Simulation summary

With binary-encounter-Bethe (BEB) theory on G0W0 levels//ωB97X-D3(BJ), we obtain for gaseous BCl3(PMe3) (name: trichloro(trimethylphosphine)boron) (remark: this method missed its lab check) a maximum total electron ionization cross section σ_max of 25.6 Å². Calculations on gallium impurity atoms dissolved in HfC (hafnium carbide) (Fm-3m) (chemical potentials bounded by the elemental phases or spontaneous vacancy formation, competing compounds not considered) with PBEsol on r²SCAN geometries (remark: the same calculation in r2SCAN missed its lab check) yield an equilibrium activation energy Q for diffusion via C vacancies in the Hf-rich limit, measured from its lowest-energy site of 3.12 eV and an activation energy for C-vacancy-mediated diffusion at equilibrium under C-rich conditions, referenced to the most stable site of 4.34 eV. Calculations on an O atom (bonded to 2 In and 1 Ga; 2.86 Å from the defect) at an O vacancy (charge +2; the missing O was bonded to 3 In; nearest metals In at 2.7 Å, In at 2.7 Å, Ga at 2.8 Å, In at 2.9 Å and In at 3.2 Å) in amorphous In-Ga-O with In:Ga = 1:1 with LAK on r²SCAN geometries (remark: such values missed their lab check; a learned potential made the glass) yield a ¹⁷O NMR quadrupolar coupling parameter C_Q of 4.79 MHz. With rev-vdW-DF2, we obtain for an ordered monolayer of the thiol C10H5F17S (R-SH → RS* + H*, R = 1H,1H,2H,2H-perfluorodecyl, H* on a surface anion) on bare AlN(10-10) (2.16 molecules per nm², 1 per cell) (remark: this kind of calculation missed its lab check; such changes were mostly too negative) a coating-induced work function change Δφ from the vacuum level shift under flat-band conditions of -0.63 eV. With r²SCAN on r²SCAN+rVV10 geometries, we obtain for hexagonal 2H-MoS₂ (P63/mmc) with Mo sites 4.17% occupied by Tc (7.7×10²⁰ dopants/cm³) (bulk, neutral dopants in a periodic supercell, pristine r2SCAN+rVV10 lattice constants, C2v site symmetry, SOC neglected) (remark: not checked against measurements; another form is close in energy, and other methods may prefer it; the conduction band edge is ill-defined) a spin-down (minority) shift on doping of the lowest branch of the split conduction band edge of -0.130 eV, a spectral weight (SW) of the lowest-energy minority-spin level arising from CBM splitting of 24 %, a doping-induced shift of the second-lowest level of the split conduction band edge (minority spin) of -0.049 eV, a CBM spectral weight in the second lowest of its split levels (minority spin) of 20 %, a minority-spin ΔECB of the third-lowest split conduction band edge level on doping of 0.035 eV and a minority-spin weight of the third-lowest level split from the CBM of 46 %. With harmonic transition-state theory on optB88-vdW//rev-vdW-DF2, we obtain for the elementary step Si₂H₆* → SiH₃SiH₂* + H* on the F-precovered (5.1 per nm²) Si-terminated PtSi(011) surface, axes b < a < c (lateral cell area: 1.58 nm²) (remark: the same calculation in rev-vdW-DF2 missed its lab check on clean surfaces' barriers; it may split as it lands) a lg(k_fwd/s⁻¹) at 200 °C of 7.9, a lg(k_fwd/s⁻¹) at 300 °C of 8.7 and a lg(k_fwd/s⁻¹) at 400 °C of 9.2. Calculations on the etch step *TiCl + HF(g) → *TiCl-F + H (on 1 O) (HF splitting its H-F bond) on chlorinated rutile TiO2(110), with 2.6 terminal Cl and 2.6 bridging Cl per nm² (1.15 nm² cell) with r²SCAN+rVV10 (remark: includes the strain of a crowded layer; sensitive to the slab's thickness; the saddle covers only a later part of the step; the saddle may be that of another motion) yield a Bader charge of the reacting Ti atom at the transition state of 2.35 e, a Bader charge of the reacting O atom at the transition state of -1.02 e, a Bader charge of the reacting F atom at the transition state of -0.74 e and a Bader charge of the reacting H atom at the transition state of 0.76 e. With PBE0-D3(BJ)//ωB97X-D3(BJ), we obtain for the oxidative addition of CH₃OH to Rh(hfac)(CO) in the gas phase, giving RhH(CH₃O)(hfac)(CO) (hfac: hexafluoroacetylacetonate) (remark: the same calculation in ωB97M-V missed its lab check on transition metals' reaction enthalpies) an enthalpy of reaction at 298 K of -28.1 kJ/mol. With r²SCAN on HSE06 geometries, we obtain for a substitutional Hg impurity at the Al site in α-alumina (R-3c) (charge +1, spin 1, about C3 symmetry, nucleus: O with 3 Al at 1.84 to 1.97 Å and 1 Hg at 2.06 Å, 2.06 Å from the atom with the most spin, mean of 3 alike) a ¹⁷O quadrupolar coupling constant CQ of -5.56 MHz and a Voronoi spin population of the atom of 0.210 electrons. With harmonic transition-state theory on RPBE//rev-vdW-DF2, we obtain for the surface reaction NbCl₅* + H* ⟶ NbCl₄* + HCl* over Si-terminated NbSi₂(10-12) with 9.8 nm⁻² of preadsorbed H (lateral cell area: 1.53 nm²) (remark: the surface itself rearranges; the layer rearranges into a higher form than its reference, and a lower one may exist; may be too fast, as any rise to the separated fragments isn't counted) a log10 of the forward reaction rate per site in s⁻¹ at unit coverages and 200 °C of -2.2, a log10 of the forward reaction rate per site in s⁻¹ at unit coverages and 300 °C of 0.6 and a log10 of the forward reaction rate per site in s⁻¹ at unit coverages and 400 °C of 2.6. Calculations on one impact of a neutral 25 eV Ar atom on GaN(0001) with three Cl for every four top Ga atoms (normal impact, aimed 0.1 Å from the top Ga atom, perpendicular distances of the path 1.78 Å to Cl 1.8 Å above the top and 1.85 Å to Cl 1.8 Å above the top, slab temperature 0 K, depth zero at the host's highest atom, positive into the slab, negative above) with r²SCAN molecular dynamics (remark: the total energy wasn't well conserved; one trajectory, not a mean) yield a slab kinetic energy at 41.8 fs of 8.55 eV, a slab kinetic energy at 46.4 fs of 11.53 eV, a slab kinetic energy at 138.4 fs of 9.04 eV, a slab kinetic energy at 220.3 fs of 7.64 eV, a slab kinetic energy at 270.8 fs of 6.70 eV and a slab kinetic energy at 338.2 fs of 6.00 eV. With DFT-r2SCAN, we obtain for an H atom (of a hydroxyl; nearest O at 0.992 and 1.70 Å; its O has Ga at 1.96 Å (which has 5 O), Ga at 2.05 Å (6 O), Ga at 2.14 Å (5 O)) at interstitial H (charge +1; as a hydroxyl; nearest metals Ga at 2.4 Å, Ga at 2.4 Å, Ga at 2.5 Å, Ga at 2.5 Å and Ga at 2.6 Å) in non-crystalline Ga₂O₃ (remark: such values missed their lab check, which had only other elements; a learned potential made the glass) a C_Q(²H) of 0.207 MHz and an asymmetry ηQ of the quadrupole coupling tensor of 0.03. With PBEsol + Kubo-Greenwood, we obtain for randomly distributed Zn_Co substitutional defects in CoSi₂ (cobalt disilicide) (Fm-3m) (mean over directions with stationary atoms, defect-to-lattice-site ratio 5.8:100, or 17% of the cobalt positions) (remark: over 15% unsure, as the sampled cells differ; the extrapolation to zero broadening is over 20% unsure) a residual electrical resistivity of 19.3 μΩ cm and a specific residual resistivity of the defects ρ0/c of 3.3 μΩ cm per % of sites. Calculations on a Pd substitutional in C (carbon) (Fd-3m) (spin-polarized, total moment 1 μB at charge state +1 and 2 μB at charge state 0) with HISS (remark: the spin is unsure; such values missed their lab check) yield a PL band width W(0 K) for electron capture by the +1 state of 0.20 eV and an emission linewidth at 0 K for hole capture by the 0 charge state of 0.24 eV. Calculations on thermal ALD of Ni2Al3 on Al-terminated Ni2Al3(10-11) from Ni(tmeda)Cl2, then AlH3(N(CH3)3) (doses: 10 Pa for 2 s then 100 Pa for 10 s, with 5 s purges, tmeda: tetramethylethylenediamine) with a mean-field microkinetic model on RPBE//rev-vdW-DF2 (worse than guessing on published processes) (remark: this model missed its lab check; the precursor already loosens a ligand as it lands; the model has no sink for the precursor's carbon, so any that stays limits growth; some by-products' volatility is assumed; the precursor may be bound too weakly, as this method favours another spin; unlimited, CVD-like growth from an endless supply of gas, off the film's composition; the amount may depend on the film's assumed reach; the co-reactant alone keeps depositing its own metal) yield a net Al deposition per ALD cycle at 300 °C of 9.2e+06 atoms/nm², a net Ni deposition per ALD cycle at 300 °C of 30 atoms/nm², a net Al deposition per ALD cycle at 400 °C of 1e+07 atoms/nm² and a net Ni deposition per ALD cycle at 400 °C of 33 atoms/nm². Calculations on Si substituting for In at the P core of the full 60° dislocation in InP (indium phosphide) (F-43m) (Burgers vector 1/2⟨110⟩, line along ⟨110⟩, glide plane (111), core structure: glide set, with a 5/7 ring and a single period, one defect per 16.7 Å of line) with HSE06 on r²SCAN geometries (remark: the same calculation in r2SCAN missed its lab check in Si; includes the potential of a charged line, which depends on the cell) yield a segregation energy to the dislocation with EF at VBM + 0.81 eV, sign chosen so that positive means attraction of 0.86 eV and a segregation energy to the dislocation with EF at VBM + 1.2 eV, sign chosen so that positive means attraction of 0.86 eV. Calculations on a Zn atom (bonded to 4 O; 2.52 Å from the defect) at interstitial H (charge -1; as a hydroxyl; nearest metals Ga at 2.5 Å, Zn at 2.5 Å, Zn at 2.5 Å, Zn at 2.6 Å and Ga at 2.7 Å) in amorphous Ga-Zn-O with Ga:Zn = 2:1 with DFT-r2SCAN (remark: not checked against measurements; a learned potential made the glass; metals trap two of the electrons; includes a lasting rearrangement of the glass; without the cell's charged background, about 0.2 eV higher per unit of positive charge; with the core hole its sign may differ) yield an initial-state contribution to the Zn 1s binding energy shift from the average over Zn atoms in the defect-free film of 0.21 eV and an initial-state Zn 1s core-level binding energy shift relative to the same atom in the defect-free structure of 0.25 eV. Calculations on the gas-phase reaction GeH₃F + HF → GeH₂F₂ + H₂ with ωB97M-V//ωB97X-D3(BJ) yield an Eckart tunneling coefficient of the highest-lying transition state at 100 °C of 2.4, an Eckart tunneling coefficient of the highest-lying transition state at 200 °C of 1.7, an Eckart tunneling coefficient of the highest-lying transition state at 300 °C of 1.4 and an Eckart tunneling coefficient of the highest-lying transition state at 400 °C of 1.3. With r²SCAN-D4/SMD//B3LYP-D4, we obtain for Ge–Ge bond cleavage by water in the Ge cluster model Ge(GeH₃)(OH)₂-GeH₃ in the aqueous phase (extra explicit H2O: 4, medium: pure water, mechanism: associative) (remark: this method missed its lab check; the change with temperature is unreliable; ωB97M-V's barriers for Ge and SiGe are far above those from measured etch rates) a decadic logarithm of the Eyring–Polanyi rate per bond in s⁻¹ at 80 °C in neat water of -6.2 and a decadic logarithm of the Eyring–Polanyi rate per bond in s⁻¹ at 160 °C in neat water of -4.6. Calculations on tungsten on the gallium site with added hydrogen near the interface of a-HfO₂ on a-InGaZnO₄ (1.4 Å from interface 1 on the amorphous InGaZnO₄ side) with DFT-r2SCAN (remark: one site in one model; one charge is only metastable; the glass itself may hold the carrier; includes a wider rearrangement of the stack; an unsure charge correction; not checked against measurements) yield a (+4/+2) charge transition level above the VBM of amorphous InGaZnO₄ of 2.14 eV. Calculations on Ta(cyclo[CCHCHCHCH])Cp adsorbed on N-terminated ε-TaN(10-11) with r²SCAN+rVV10//rev-vdW-DF2 (remark: the same calculation in rev-vdW-DF2 missed its lab check; an adsorbate's ring lies on the surface, and has nearly left its metal) yield a formation energy relative to Ta(s), CH₄(g) and H₂(g) of 8.60 eV. Calculations on an interstitial Cu atom in PbZrO₃ (lead zirconate) (Pbam) (μi = μi(pure element) for every species) with rev-vdW-DF2 with HSE06 band edges (remark: a lower state may be missing; not checked against measurements) yield a formation energy ΔEf with the Fermi level at the center of the bandgap of 1.38 eV and a defect charge state q (EF at midgap) of 1 e. With RPBE on r²SCAN+rVV10 geometries, we obtain for one Pb atom on a free-standing octahedral (1T) SnS₂ monolayer missing one S atom from its upper face (remark: not checked against measurements) a through-layer migration barrier for an atom landing on the upper face, relative to its landing site of 0.90 eV and an Eb(bottom→top) through the sheet, referenced to the landing site of 0.97 eV. Calculations on gaseous SbCl2(OSiMe3) (name: dichloro(trimethylsiloxo)antimony) with ωB97X-D3(BJ) yield a zero-point energy of 3.231 eV. Calculations on ZnSe (F-43m) with Al on 1.56% of the Zn sites (3.4×10²⁰ cm⁻³) (periodic array of neutral dopants, at the undoped r2SCAN lattice, no spin-orbit coupling) with LAK on r²SCAN geometries (remark: not checked against measurements) yield a ratio of free-electron concentration to dopant concentration of 1. With DFT-r2SCAN, we obtain for phosphorus substituting for silicon with added hydrogen close to the interface between Si₄O₅N₂ and Si(001) (in the silicon, 7.7 Å away from interface 1) (remark: one site in one model; this method missed its lab check) a Si–H bond length in charge state 0 of 1.589 Å, a harmonic Si-H stretch frequency at charge 0 of 1508 1/cm, a Si-H stretch wavenumber with anharmonic correction, charge 0 of 1382 1/cm, a harmonic vibrational frequency of the Si-D stretch, charge 0 of 1085 1/cm and an anharmonic Si–D stretching-mode wavenumber (q = 0) of 1018 1/cm. With HSE06 on r²SCAN geometries, we obtain for a Zn atom (bonded to 4 O at 1.88 to 2.11 Å) in amorphous In-Zn-O with In:Zn = 1:5 (sample 3, generated by quenching, no defect introduced) (remark: such values missed their lab check; a learned potential made the glass) a C_Q (e²qQ/h) of ⁶⁷Zn of -27.2 MHz. With r²SCAN+rVV10//rev-vdW-DF2, we obtain for solid C4ClF10Sb (SMILES FC(F)(F)[C](F)(F)[Sb]([Cl])[C](F)(F)C(F)(F)F) (molecular crystal, space group P21/c, 4 formula units per primitive cell) (remark: the same calculation in rev-vdW-DF2 missed its lab check on differences between like compounds; melting and decomposition are ignored; the crystal's bond lengths may be wrong, to judge by measurements) a log10 VP (Pa, -50 °C) of -3.4, a log10 VP (Pa, 0 °C) of 0.3, a log10 VP (Pa, 25 °C) of 1.7, a log10 VP (Pa, 50 °C) of 2.8 and a T_subl at p_sat = 1 Torr of 307 K. Calculations on gaseous MoO2S (name: dioxosulfidomolybdenum) with G0W0@ωB97X-D3(BJ)//ωB97X-D3(BJ) (remark: not checked against measurements) yield an EB of occupied level 1 (numbered from the HOMO, degenerate levels grouped) of 9.9 eV, an EB of occupied level 2 (numbered from the HOMO, degenerate levels grouped) of 10.4 eV, an EB of occupied level 3 (numbered from the HOMO, degenerate levels grouped) of 11.3 eV, an EB of occupied level 4 (numbered from the HOMO, degenerate levels grouped) of 11.7 eV, an EB of occupied level 5 (numbered from the HOMO, degenerate levels grouped) of 13.2 eV and an EB of occupied level 6 (numbered from the HOMO, degenerate levels grouped) of 13.4 eV. With TASK, we obtain for a Si vacancy with N in place of C beside it near the interface of nitrided SiO2 on the polar faces of 4H-SiC (3.2 Å into the 4H-SiC from interface 1, the Si face, (0001), of 4H-SiC against nitrided SiO2) (remark: one site in one model; shallow levels aren't counted; the defect moves or rebonds away from this site; includes a wider rearrangement of the stack; its rebonding leaves an atom further out short of a bond; a broken-symmetry spin state) a most stable defect charge state at the valence-band edge of 4H-SiC of 3 e and a thermodynamically stable charge state with the Fermi level at the 4H-SiC CBM of -3 e. With LAK on r²SCAN geometries, we obtain for 4H-SiC (P63mc) with Sb on 0.781% of the C sites (3.8×10²⁰ cm⁻³) (periodic array of neutral dopants, site beside 4 Si (hexagonal), at the undoped r2SCAN lattice, site symmetry 3m, no spin-orbit coupling) (remark: not checked against measurements; another form is close in energy, and other methods may prefer it; its carriers are neither clearly free nor bound) a ΔE_CBM (doped minus undoped, host cores aligned) of -0.078 eV, a Bloch character retained by the conduction band edge of 86 % and a CBM weight on Sb of 2.0 %. With r²SCAN+rVV10, we obtain for the band of the N-C stretch of CH3 bonded to N (mixed with the rock of CH3 bonded to N; N-C stretch of CH2 bonded to C and N; the 2nd highest in wavenumber of 3 such; one mode per cell) at the reacting site after the step Hf(NEtMe)4 → Hf(NEtMe)3* + NEtMe* on bare p(2x2) Ge(100) slab with buckled Ge–Ge dimers (A_cell = 1.3 nm²) (remark: not checked against measurements; the product may have lower forms) an infrared intensity I⊥ (per cell, field perpendicular to the surface plane) of 0.0 km/mol.